Calculated properties

compound, case, theory, remark, "summed IR stretch intensity (after the step, E ⊥ surface) [km/mol]"
otherwise hydrogen-terminated Si(110) surface, "those unreacted Si-H bonds that were held in place (8 per cell) around the step Si2H6(g) → SiH3* + SiH3* (at two bonded surface atoms (bare Ge and bare Ge)), computational cell 1.3 nm² in area", finite-field PBEsol, not checked against measurements; the product may have lower forms; each bond is taken as a local mode, 40